| Formula | Space group | System | measured | Theory | Result |
|---|---|---|---|---|---|
| defect chalcopyrite ZnGa2S4 | I-4 | - | - | HSE06 with spin-orbit coupling | electron density-of-states effective mass on the n side 0.29 m₀; calculated offset of the lowest direct gap above the band gap 0.00 eV |
| Cu2CdSnTe2Se2 | Fmm2 | - | - | r²SCAN+rVV10 | calculated energy gap 0.00 eV |
| orthorhombic magnesium mercury sulfide Mg3HgS4 | Pmn2_1, orthorhombic | - | - | r²SCAN | shear modulus G 19 GPa; Young's modulus 52 GPa |
| Ba3Zr2O7 | I4/mmm | - | - | r²SCAN | calculated min. direct gap 3.82 eV |
| Pt2Al | Pmma | - | - | r²SCAN | shear modulus G 95 GPa; Young's modulus 249 GPa |
| monoclinic rubidium iron oxide Rb3FeO3 | C2/m, monoclinic | - | - | HSE | calculated min. direct gap 3.53 eV |
| Al5C3N | P63/mmc | - | - | r²SCAN | r2SCAN high-frequency relative permittivity 6.51 |
| orthorhombic hafnium zirconium nitride HfZr2N4 | Pnma, orthorhombic | - | - | r²SCAN | ΔH_f -1.75 eV atom⁻¹ |
| rhombohedral zinc monosulfide (ZnS) | R3m, rhombohedral | - | ZnS (sphalerite, F-43m): refractive index = 2.35 (at 589 nm); ZnS (wurtzite, P63mc): size of the birefringence = 0.02 | B3LYP, of the electrons alone, at long wavelengths | refractive index anisotropy (Δn) 0.015; refractive index 2.273 |
| pyrochlore Bi2Sn2O7 | Fd-3m | - | - | r²SCAN | volumetric mass density 8.50 g/cm^3; ΔE vs. competing phases 22 meV atom⁻¹; crystal binding energy relative to isolated atoms 4.43 eV atom⁻¹ |
| La5B2N6 | C2/m | (310) surface | - | r²SCAN | surface energy 1.13 J/m² |
| (201)-oriented orthorhombic titanium nitride Ti4N surface | Cmmm, orthorhombic | - | - | r²SCAN | E_vac − E_F 4.25 eV |
| rhombohedral bismuth tin telluride BiSnTe3 | R3m, rhombohedral | - | - | Eliashberg theory (on r²SCAN's linear response, with PBEsol's spin-orbit correction) | r2SCAN superconducting coherence length in the clean limit, including any spin-orbit correction 85 nm; product λ⟨ω²⟩ of EPC constant and mean square phonon frequency in r2SCAN, with any SOC correction 53 meV²; logarithmic average phonon frequency ω_log in r2SCAN, including any spin-orbit correction 6.1 meV |
| trigonal titanium vanadium nitride TiVN | P31m, trigonal | - | - | r²SCAN | average volume per atom 11.2 Å³/atom |
| NiRuF6 | R-3 | - | - | r²SCAN | average volume per atom 12.0 Å³/atom |
| Sc2GeTe4 | C2/m | - | - | r²SCAN, from the elastic constants | longitudinal elastic wave velocity of the polycrystalline aggregate 3.71 km s⁻¹; polycrystalline transverse sound velocity 2.13 km s⁻¹; Debye characteristic temperature from elastic data 226 K |
| cubic niobium arsenide Nb3As | Pm-3n, cubic | - | - | r²SCAN | ΔH_f -0.43 eV atom⁻¹ |
| orthorhombic TaGa2 intermetallic | Cmcm, orthorhombic | - | - | r²SCAN | middle principal plasma frequency normalised by the highest 0.82; solar-weighted absorptance of a planar surface 47 %; visible light transmittance of a film 10 nm thick 23 %; plasmonic figure of merit −ε′/ε″ at 633 nm 0.00; optical reflectivity at a wavelength of 633 nm 47 %; difference in reflectivity between polarization directions at a wavelength of 633 nm 16 points |
| orthorhombic hafnium zirconium cobalt silicide Hf2ZrCo2Si3 | Cmcm, orthorhombic | - | - | r²SCAN | spectral width of the hyperbolic region 0.00 eV; CIELAB chroma C*_ab 2; lightness in CIE L*a*b* colour space 74; CIELAB a* 2; b* value 2; smallest principal value of ħω_p 2.14 eV |
| orthorhombic La5B4N9 | Pbcm, orthorhombic | - | - | Boltzmann equation in r²SCAN | fraction of the phonon thermal conductivity carried by interband tunneling at 300 K (r2SCAN BTE) 20.28 %; average relative linewidth ⟨Γ/ω⟩ at 300 K from the r2SCAN phonon Boltzmann equation 2.19 % |
| trigonal strontium zinc phosphide SrZn2P2 | P-3m1, trigonal | - | - | r²SCAN+rVV10 | average volume per atom 20.2 Å³/atom |
| cubic TaMn3 intermetallic | Fm-3m, cubic | (110) facet | - | r²SCAN | E_vac − E_F 4.44 eV |
| hexagonal SrAg5 intermetallic | P6/mmm, hexagonal | - | - | r²SCAN | ΔH_f -0.18 eV atom⁻¹ |
| monoclinic magnesium arsenide MgAs2 | P2_1/c, monoclinic | - | - | r²SCAN+rVV10 | bulk modulus B_0 43 GPa |